Computed values

compound	space group	method	result
Y$_3$PdO	Pnma	DFT (r2SCAN)	bulk modulus B 92 GPa
BaTe$_3$	P$\bar{4}$2$_1$m	DFT (r2SCAN)	electron effective mass in the lightest direction 0.43 m_e; heaviest principal electron mass 1.25 m_e; vertical energy gap from the conduction band edge to the next band up 0.53 eV; minimum energy separation to the next conduction band for states near the CBM 0.39 eV; magnitude of the exchange splitting of the conduction band edge 0.00 eV; hole effective mass in the lightest direction 1.13 m_e